DFT results

Nb2O5 with an amorphous structure, one H2O molecule, at the bottleneck of one simulation cell, centered 2.38 Å from the nearest atom of the unperturbed glass, shortest guest–host contact H···O 1.65 Å / transition-state theory on r²SCAN+rVV10 (remark: not checked against measurements; a learned potential made the glass; bonds of the glass change; may hold only below about 10^-8 Pa; for the intact gas, which may also react with the glass; a lower path may be missing; uncertain by an order of magnitude or more; a real film may be far more permeable) / base-10 logarithm of the gas permeability of that cell in mol/(m·s·Pa) at 25 °C in the dilute limit -10.1
a bilayer of PtSSe (Se-Pt-S from the bottom) on ZrS2 in AbC BcA stacking, sites lettered from the bottom, anions in capitals, strained to a common lattice / rev-vdW-DF2 (remark: not checked against measurements) / potential step (top vacuum minus bottom vacuum) -609.1 mV / in-plane rigid-layer mode frequency 13.5 cm⁻¹ / out-of-plane rigid-layer mode frequency 33.2 cm⁻¹
amorphous phase of In-Ga-Zn-O with 3:1:1 cation stoichiometry, In atom (bonded to 6 O at 2.05 to 2.36 Å), quenched, defect-free, sample ID 7 / r2SCAN meta-GGA (remark: such values missed their lab check, which had only other elements; a learned potential made the glass) / ¹¹⁵In C_Q 286 MHz / ηQ 0.53
oxidative addition reaction Rh(Me-amd)(CO)(g) + CH4(g) → RhH(Me-amd)(CH3)(CO)(g), Me-amd: N,N'-dimethylacetamidinate / ωB97X-D3(BJ) / q_Hirshfeld(Rh) in the product 0.41 e
otherwise hydrogen-covered (110) surface of silicon, reaction AsH2* + H* → AsH* + H2(g) (elimination from an adsorbed fragment; the group's H leaves with the other site's H) at two bonded surface atoms (Ge-AsH2 and Ge-H), 1.25 nm² supercell / r²SCAN+rVV10 / Δμ⊥ per cell (TS minus unreacted surface, positive toward vacuum) -0.07 e Å / Hirshfeld charge on the reacting Ge atom in the transition state 0.05 e / Hirshfeld charge on the reacting As atom in the transition state 0.07 e
the aqueous oxidation of the Si-H bond of Si(SiH3)(SnH3)(OH)-H (a cluster model of SiGeSn) by peracetic acid, 3 further explicit waters, etchant at 1 mol/L, multistep oxidation / PBE0-D3(BJ)/SMD//B3LYP-D4 (remark: this method missed its lab check) / overall free-energy barrier ΔG‡ (25 °C, largest climb from the reactants or any earlier minimum) 81.7 kJ mol⁻¹ / log10(k_Eyring/s⁻¹) per bond at 25 °C with 1 mol/L etchant -1.5
ferroelectric orthorhombic HfO2, (N_O–N_O) defect complex, charge +1, spin 1/2, on the O site with 3 Hf at a mean 2.10 Å and the O site with 3 Hf at a mean 2.10 Å, about C1 symmetry, nucleus: O with 4 Hf at 2.14 to 2.25 Å, 3.0 Å from the atom with the most spin / DD-PBE0 on HSE06 geometries (remark: the electron may be partly the host's own) / isotropic ¹⁷O HFCC -4.11 MHz / anisotropic part b of the ¹⁷O hyperfine interaction (A∥ = a_iso + 2b) -1.26 MHz / eQV_zz/h at the ¹⁷O nucleus -1.19 MHz / site spin magnetisation (Voronoi-cell integration) 0.008 electrons
a single Ag adatom on two layers of pseudomorphic Ag on Mo(110) / transition-state theory on RPBE with r²SCAN+rVV10's prefactor (remark: not checked against measurements; the search for paths was incomplete; a lower route may have been missed; probably depends on the cell's size; the added element's arrangement is assumed) / hopping rate per path in the easiest direction at 25 °C 4.3e+09 s⁻¹ / hopping rate per path in the easiest direction at 100 °C 1.5e+10 s⁻¹ / hopping rate per path in the easiest direction at 250 °C 6e+10 s⁻¹
HfZrO4 in Pc, C on O's site next to N on O's site, polar orthorhombic phase, Hf and Zr in alternate (001) planes, charge 0, spin 1/2, on the O site with 2 Hf and 2 Zr at a mean 2.19 Å and the O site with 2 Hf and 2 Zr at a mean 2.19 Å, about C1 symmetry, nucleus: Hf with 6 O at 2.07 to 2.22 Å and 1 C at 2.38 Å, 2.38 Å from the atom with the most spin / HSE06 hybrid DFT / site spin magnetisation (Voronoi-cell integration) 0.058 electrons / atomic s spin population ρs (PAW sphere) 0.002 electrons / Np↑ − Np↓ in the atom's PAW sphere 0.003 electrons / d-orbital spin population in the atom's PAW sphere 0.045 electrons
elementary step cyclo[C(CHC)CHCHCHCH]_ads → cyclo[C(CHC)CCHCHCH]_ads + H_ads at the Al-terminated Ni2Al3(10-11) surface / harmonic transition-state theory on rev-vdW-DF2 (remark: this method missed its lab check on barriers) / log10 of the forward rate coefficient in s⁻¹ at 200 °C 0.0 / log10 of the forward rate coefficient in s⁻¹ at 300 °C 2.4 / log10 of the forward rate coefficient in s⁻¹ at 400 °C 4.0 / log10 of the reverse rate constant in s⁻¹ at 300 °C, per site at unit coverages 3.2
TaI5* → TaI4* + I* on Cl-precovered, Si-terminated TaSi2(10-12) (7.9 Cl/nm²), surface cell area 1.53 nm² / harmonic transition-state theory on rev-vdW-DF2 (remark: this method missed its lab check on clean surfaces' barriers; the surface itself rearranges; counts from the reactant's rearranged layer; the top may be too high, as its layer is in a higher form than the reactant's; may include a further rebuilding of the surface; any barrier to entering the layer is left out; only an estimate, as no saddle converged; may be too fast, as any rise to the separated fragments isn't counted) / log10 of the reactive sticking coefficient at 300 °C, neglecting site blocking by the layer -8.0
ferroelectric t-BaTiO3(001) (P4mm) between (001)-oriented platinum plates with no voltage across them, 17 cation planes thick, ending in TiO2, fcc Pt strained to fit the film, abrupt single-domain model, with Nb in place of all the outermost cations at its top interface, polarized toward the top interface, reached by spontaneous reversal from the opposite polarity / r²SCAN+rVV10 (remark: not checked against measurements) / internal electric field along the film normal (positive along the polarization) 0.8 MV/cm
intermediate in the aqueous cleavage of the Ge-O bond of Ge(GeH3)3-OGeH3 (a cluster model of germanium's native oxide) by F⁻, 3 further explicit waters, etchant at 1 mol/L, associative path; at this point: adduct / ωB97M-V/SMD//B3LYP-D4 / Ge-O WBO (bond to leaving group) 0.54 / intrinsic atomic orbital partial charge on the central germanium atom 0.46 e / IAO-derived partial atomic charge on the O being displaced -0.91 e / Wiberg bond index (WBI) for the new Ge-F bond 0.18
amorphous ternary oxide containing indium and zinc in a mole ratio of 1 to 2, O atom (bonded to 1 In and 3 Zn; 2.88 Å from the defect) at interstitial H (charge +1; as a hydroxyl; nearest metals Zn at 2.3 Å, Zn at 2.5 Å, In at 2.7 Å, In at 2.7 Å and In at 2.7 Å) / LAK on r²SCAN geometries (remark: such values missed their lab check; a learned potential made the glass) / ¹⁷O quadrupolar coupling constant C_Q 2.30 MHz
layered hexagonal (held flat) GaN with Be on 4.17% of the cation sites and Zr on 4.17% of the cation sites, stress-free, one quasi-random Ga44Be2Zr2N48 cell / r²SCAN+rVV10 (remark: not checked against measurements) / a-axis lattice constant 3.299 angstrom / lattice constant c 4.732 angstrom
acetylacetone (enol) adsorbed on fluorinated wurtzite ZnO(0001), with 5.6 bridging F per nm², coverage 0.92 × 10¹⁴ cm⁻², molecular state / r²SCAN+rVV10 (remark: not checked against measurements; the slab has an unscreened polarization field; a bond of the surface opens) / E_slab+ads − E_slab − E_ads,free -1.82 eV
initially bare cubic TaN(100) with 10.4 N per nm² removed and 2 O put in place of each, 0.77 nm² surface cell / r²SCAN+rVV10 (remark: a rebuilt layer, which a real surface needn't reach; from a provisional projection; r2SCAN+rVV10's magnetism here may be an artefact; the slab may be too thin; the starting surface has a lower form) / arithmetic mean of the O-Ta ICOHP over added O atoms bonded to 2 Ta -6.99 eV / average covalent bond order ICOBI between O and Ta for newly added O bonded to 2 Ta 0.91
SiC in P6_3mc, N interstitial at the C-core 90° basal Shockley partial dislocation, 4H polytype, Burgers vector 1/3⟨1-100⟩, line along ⟨11-20⟩, glide plane (0001), core structure: glide set, with the single-period reconstruction, one defect per 12.3 Å of line / r2SCAN meta-GGA (remark: not checked against measurements) / core-site defect level (+1/0) above bulk Ev 1.53 eV / charge transition level ε(+3/+1) in the bulk, relative to the VBM 0.36 eV / charge transition level ε(+1/0) in the bulk, relative to the VBM 0.58 eV / charge transition level ε(0/-1) in the bulk, relative to the VBM 1.67 eV
AlN, (Zr_Al–N_i) defect complex, charge -1, spin 1/2, about C1 symmetry, nucleus: Al with 4 N at 1.76 to 1.91 Å, 3.36 Å from the atom with the most spin / HSE06 hybrid DFT (remark: this charge is never the stable one; the isotropic part lacks core polarization) / isotropic component of the aluminum-27 hyperfine interaction -18.1 MHz / b(²⁷Al) = (A∥ − A_iso)/2 1.55 MHz
Al(acac)(CH3)2 on the Al/Ru-terminated RuAl(110) surface, acac: acetylacetonate / rev-vdW-DF2 (remark: this method missed its lab check on binding energies) / harmonic free energy of adsorption at 10 Pa and 200 °C -0.82 eV / harmonic free energy of adsorption at 10 Pa and 300 °C -0.48 eV / harmonic free energy of adsorption at 10 Pa and 400 °C -0.15 eV
the aqueous oxidation of the Si-Si bond of SiH(NH2)2-SiH3 (a cluster model of silicon-rich nitride) by HO2⁻, 3 further explicit waters, etchant at 1 mol/L, multistep oxidation / LC-ωPBE-D3(BJ)/SMD//B3LYP-D4 (remark: this method missed its lab check; the change with temperature is unreliable; probably overstates the barrier, as another protonated group would leave first) / log10(k_Eyring/s⁻¹) per bond at 80 °C with 1 mol/L etchant 3.1
stibnite Sb2S3 in Pnma, point defect W_Sb, Wyckoff position 4c, coordinated by 5 S at an average distance of 2.70 Å / HSE06 hybrid DFT (remark: spin-orbit coupling matters here, and is left out; less sure for a partly filled d or f shell; the carriers may be the host's own) / (2-/0) defect level above the top of the valence band 1.51 eV / (2-/0) defect level below the bottom of the conduction band 0.32 eV
Cl at the Σ9 (221)[1-10] symmetric tilt grain boundary in bcc W, 1.11 solute atoms per nm² / GGA-PBEsol (remark: the same calculation in r2SCAN missed its lab check) / min. E_seg, E(most stable segregation site) − E(most stable site in bulk W) -3.09 eV
AuAl2 in Fm-3m, point defect Sn_Au / optB86b-vdW on r²SCAN geometries (remark: not checked against measurements) / heat of solution of tin (references: bulk Sn and bulk Au) 2.12 eV
As replacing Ga near the interface between an Al2O3 overlayer and cation-terminated In0.5Ga0.5As(001), 9.3 Å into the In0.5Ga0.5As from interface 2, the lower cation-terminated (001) face of In0.5Ga0.5As against Al2O3, at a site bonded to 4 As / r2SCAN meta-GGA (remark: one site in one model; the same calculation in HSE06 missed its lab check) / effective correlation energy U_eff at charge state +1 0.33 eV / effective correlation energy U_eff at charge state 0 0.86 eV
gaseous TiF4(NCMe), name: (acetonitrile)tetrafluorotitanium / PBE0-D3(BJ)//ωB97X-D3(BJ) (remark: not checked against measurements; the ion may have a lower form) / EA_ad (anion is a loosely bound fragment complex) 1.59 eV
ordered In0.25Al0.75P in P-43m, point defect Ru_Al, atomically ordered alloy / DD-RSH-CAM / highest stable charge state 1 e
splitting of surface-bound SiClF3 into surface-bound SiClF2 and one fluorine adatom on the molybdenum/silicon-terminated (110) face of tetragonal MoSi2 / harmonic transition-state theory on RPBE//rev-vdW-DF2 (remark: DFT didn't follow the whole path) / log10 of the reverse rate constant in s⁻¹ at 300 °C, per site at unit coverages 1.8 / log10 of the reaction probability per gas-surface collision at 300 °C -12.3
amorphous phase of In-Ga-Zn-O with 1:3:2 cation stoichiometry, O atom (bonded to 2 Ga and 1 Zn; 3.35 Å from the defect) at an O vacancy (charge +2; the missing O was bonded to 2 In and 1 Ga; nearest metals In at 2.2 Å, Ga at 2.8 Å, In at 3.0 Å, Zn at 3.2 Å and Ga at 3.3 Å) / LAK on r²SCAN geometries (remark: such values missed their lab check; a learned potential made the glass) / ¹⁷O quadrupolar coupling constant C_Q 4.77 MHz
Pt(111) (clean surface), ordered monolayer of the alkyne C14H26 (R-C≡CH → RCC* + ½ H2, R = dodecyl), packing density 3.75 molecules/nm², 1 per supercell / rev-vdW-DF2 (remark: this kind of calculation missed its lab check) / height of the monolayer's topmost atom above that of the uncoated surface, excluding hydrogen atoms 12.3 angstrom
oxygen vacancy in amorphous indium–magnesium–zinc oxide (In:Mg:Zn atomic ratio 3:1:2), mean of the values at the individual sites / DD-PBE0 + transition-state theory with r²SCAN prefactors (remark: a learned potential made the glass; not checked against measurements; only 5 of 12 sites gave a value; in r2SCAN it would probably ionise first at most sites; a larger cell would probably lower r2SCAN's barrier at most sites) / log10 of the vacancy jump rate in Hz at 100 °C, lowest-barrier jump, charge state 0 -5.8 / log10 of the vacancy jump rate in Hz at 250 °C, lowest-barrier jump, charge state 0 -0.4 / log10 of the vacancy jump rate in Hz at 400 °C, lowest-barrier jump, charge state 0 2.6
amorphous SiO2 capped with amorphous Al2O3, O atom (bonded to 3 Si at 1.70 to 1.81 Å; 3.6 Å from the defect's centre; 3.6 Å into the amorphous SiO2 from the interface) at an O vacancy (charge +2; 2.9 Å into the amorphous SiO2 from the interface) in a stack / PBEsol ΔSCF on HSE06 geometries (remark: atoms' shifts narrowly missed their lab check; one small model of the interface) / O 1s binding energy shift with respect to the same atom without the defect 3.25 eV / O 1s initial-state shift referenced to the same atom without the defect 3.47 eV / core-hole screening contribution to the O 1s shift with respect to the same atom in the absence of the defect -0.22 eV